Formula	Space group	System	Functional	Remark	Result
a 3-atom Au cluster on α-cristobalite SiO2(101) with 2.4 OSiMe3 and 2.4 OH per nm²	-	lowest form found, unreacted with the surface	rev-vdW-DF2	the same calculation in r2SCAN+rVV10 missed its lab check; may include a change of the surface itself; an atom lies within the surface	binding energy per atom against isolated adatoms (positive if bound) 1.18 eV; energy to detach one atom as an isolated adatom 0.78 eV; energy per atom relative to the bulk metal 1.74 eV; binding energy per atom against free atoms (positive if bound) 1.63 eV
interstitial F in amorphous In-Ga oxide (In:Ga = 3:1)	-	at a site where it rests at charge -1 as a fluoride ion, with F bonded to In at 2.06 Å, In at 2.17 Å, Fermi level at the conduction band minimum, against ½F2	HISS	a learned potential made the glass; not checked against measurements; one site in one model; includes a lasting rearrangement of the glass	formation energy (charge -1) -3.71 eV
ordered Hf₀.₅Zr₀.₅O₂	Pc, #7	nearest-neighbor La(Zr)–Hᵢ pair, polar orthorhombic phase, Hf and Zr in alternate (001) planes, charge +1, spin 1/2, about C1 symmetry, nucleus: O with 1 Zr at 2.13 Å, 2 Hf at 2.15 to 2.24 Å and 1 La at 2.46 Å, 4.68 Å from the atom with the most spin	DD-PBE0 on HSE06 geometries	a lower, rearranged state exists	isotropic ¹⁷O hyperfine coupling a -3.32 MHz; axial ¹⁷O hyperfine coupling b (A∥ = a + 2b) -2.88 MHz; quadrupole coupling eQVzz/h of ¹⁷O -1.75 MHz; net spin on the atom (in its Voronoi cell) 0.016 electrons
single Ti adatom on bare C54-TiSi2(001)	-	-	rev-vdW-DF2	the same calculation in r2SCAN+rVV10 missed its lab check on barriers; the adatom is only metastable, as it can enter the surface; the adatom is metastable, as it's lower once it enters or rearranges the surface; it may sink or react before it hops; the thin slab distorts; the surface is metastable, as it has a lower form	hopping diffusion barrier in the second easiest direction 0.360 eV
gaseous Si(OMe)3(OPh)	-	name: trimethoxy(phenoxy)silane	G0W0@ωB97X-D3(BJ)//ωB97X-D3(BJ)	-	binding energy of occupied level 7 (counted from the highest, with levels of like energy grouped) 12.0 eV; binding energy of occupied level 8 (counted from the highest, with levels of like energy grouped) 12.4 eV; binding energy of occupied level 9 (counted from the highest, with levels of like energy grouped) 12.7 eV; binding energy of occupied level 10 (counted from the highest, with levels of like energy grouped) 13.1 eV; binding energy of occupied level 11 (counted from the highest, with levels of like energy grouped) 14.0 eV; binding energy of occupied level 12 (counted from the highest, with levels of like energy grouped) 14.4 eV
clean Ir(111)	-	surface Ir atom (bonded to H and 9 Ir; level with the adsorbate-free surface's top heavy atom; one of 2 alike) beside reacted SiH2(NHtBu)2 (split into C8H20N2Si (on Ir) and 2 × H (on Ir)), θ = 0.63 nm⁻²	r2SCAN ΔSCF on r2SCAN+rVV10 geometries	its lab check passed, but had no case like this; other products may be lower	core-level Ir 4f7/2 binding energy (from the Fermi level, calibrated to one measured line) 60.34 eV; core-level Ir 4f7/2 binding-energy shift (relative to the substrate's own line) -0.47 eV; initial-state part of the Ir 4f7/2 shift (relative to the substrate's own line) -0.49 eV; final-state (screening) part of the Ir 4f7/2 shift (relative to the substrate's own line) 0.02 eV
chd adsorbed on Ru(0001) precovered with 1.9 (MeCp) per nm²	-	1.59 nm² cell, chd: 1,3-cyclohexadiene	rev-vdW-DF2	this method missed its lab check on clean surfaces; the clean surface's cell may differ in width	change in adsorption energy from the clean surface (positive if weaker) 0.42 eV
the gas-phase dissociation Nb(iPr)F4⁻ → NbF4 + iPr⁻	-	-	ωB97M-V//ωB97X-D3(BJ)	not checked against measurements	dissociation energy at 0 K 4.02 eV
Ga_Al defect near the Al₂O₃-on-GaN(0001) interface	-	GaN(0001)/a-Al₂O₃, Ga face, interface 1, 2.8 Å into a-Al₂O₃, site coordinated by 6 O	DFT-HSE06	one site in one model	net spin moment (charge state 0) 0.00 μB; length of the Ga atom's shortest bond, to O (charge state 0) 1.827 Å; intrinsic atomic orbital (IAO) charge of the Ga atom (charge state 0) 1.11 e
substrate-free ZrO₂ film 6 cation layers thick, cut parallel to the (001) plane of the antipolar Pbca crystal	-	Miller indices referred to a 10.1 × 5.3 × 5.1 Å cell, clean surfaces, 2 La substituting for Zr and 1 O vacancy per 53 Å² cell, dopants in the central layers	r2SCAN+rVV10	not checked against measurements; the doped film is only metastable	solution energy (taking up hexagonal La2O3 and giving off monoclinic ZrO2) 0.406 eV per La; magnitude of the change on doping in the vacuum-level step 0.49 eV
In₂O₃ (amorphous)	-	reaction In-O + H2S → In-SH + H-O of one molecule with one In-O bond, for a single typical 2.1 Å bond, target In 5-fold coordinated by O, leaving O 4-fold by In at 99°, 106° and 126° to the bond	PBE0-D3(BJ) on r2SCAN+rVV10 geometries	a learned potential made the glass	calculated gap of the cell at Γ (before the molecule comes) 2.79 eV; calculated gap of the cell at Γ (with the molecule beside it, before it reacts) 2.73 eV; calculated gap of the cell at Γ (at the transition state) 2.72 eV; calculated gap of the cell at Γ (in the product) 2.74 eV
interstitial H near the interface of nitrided SiO2 on 4H-SiC(11-20)	-	4.9 Å into the amorphous SiO2 from interface 2, bonded to 1 O at charge +1, bonded to 1 Si at charge -1, Fermi level at the VBM of 4H-SiC, against H2 molecules	DFT-r2SCAN	one site in one model; not checked against measurements	formation energy (charge +1) 0.16 eV; formation energy (charge 0) 2.28 eV
bare hexagonal La2O3(0001)	-	recoil ejection of O from the surface, single recoil event of 10.56 eV, outermost O knocked outward at 0° to the surface normal, 3 O-La bonds to the substrate, 1.20 nm² supercell at 0 K	r2SCAN molecular dynamics	-	magnetic moment within the O's atomic spheres (at 48.08 fs) 1.01 μB; magnetic moment within the O's atomic spheres (at 57.44 fs) 1.08 μB
amorphous In-Ga-Zn oxide (In:Ga:Zn = 4:1:1)	-	O vacancy with one H 4.2 Å away (charge 0; as H on metal; the missing O was bonded to 1 In and 2 Ga; the metals nearest to the vacant site are In at 1.9 Å, Zn at 2.0 Å, In at 2.4 Å, In at 2.5 Å and Ga at 3.4 Å)	LAK on r2SCAN geometries	not checked against measurements; a learned potential made the glass; the structure isn't a minimum in HSE06; this form is never the stable one in HSE06	standard deviation of the whole ESR pattern from In, Ga and H hyperfine splittings 367.3 mT; standard deviation of the whole ESR pattern from In, Ga and H hyperfine splittings (without the nucleus that adds most) 8.6 mT; participation ratio of the spin (as a share of a cell of about 170 atoms) 0.041
polar orthorhombic (Pca21) HfO₂ with Y on 3.12% of the cation sites and F on 1.56% of the anion sites	-	zero stress, one Hf₃₁YO₆₃F special quasirandom structure (SQS)	r2SCAN+rVV10	-	mean static permittivity (at fixed strain) 20.8; static permittivity along the long axis a (at fixed strain) 18.5; static permittivity along b (at fixed strain) 22.5; static permittivity along the polar axis c (at fixed strain) 21.3
α-PbO₂-structured TiO₂ with 1 Ti replaced by W and 2 O replaced by N in a cell of 16 formula units	-	most stable arrangement identified, cell fully relaxed at 0 GPa	DFT-PBEsol	the same calculation in r2SCAN+rVV10 missed its lab check; these methods wrongly put other TiO2 phases below rutile; the α-PbO2-type cell's phonons weren't tested	energy relative to the rutile phase -15.6 meV per formula unit